DFT results

Within r2SCAN, TiHf2NbO8 (Cm) (remark: doubtful: the average over energy may be far from the value at the Fermi level itself, and can even change the other way) is found to have an electronic density of states near the Fermi level (within about 0.4 eV) of 0.550 states/eV per atom.